Simulation summary

compound & case & method & remark & result \\
\hline
H$_{2}$O on alpha-cristobalite SiO$_{2}$(101) bearing 4.9 surface OCH$_{3}$ groups per nm² & coverage 0.61 per nm², intact & r2SCAN+rVV10 & at best metastable, as a reacted form is lower in r2SCAN+rVV10 & shortest H-bond donated by the adsorbate (O–H···O, H···acceptor distance) 1.90 angstrom; largest O-H bond length change upon adsorption 0.008 angstrom \\
SiHCl3 adsorbed on hydroxylated α-Al2O3(0001), with 15.3 bridging OH per nm² & coverage 0.73 per nm², intact & r2SCAN+rVV10 & - & smallest H-acceptor separation among surface-donated O-H···Cl hydrogen bonds 2.55 angstrom; largest Si-Cl bond length change upon adsorption 0.014 angstrom; largest Si-H bond length change upon adsorption -0.004 angstrom \\
phenol adsorbed on β-Si3N4(0001) with 6.0 NH2 and 6.0 NH per nm² & coverage 0.67 per nm², intact & r2SCAN+rVV10 & - & length of the shortest O-H···N H-bond, measured from the adsorbate H atom to the acceptor 1.72 angstrom; largest O-H bond length change upon adsorption 0.045 angstrom; largest C-O bond length change upon adsorption -0.015 angstrom \\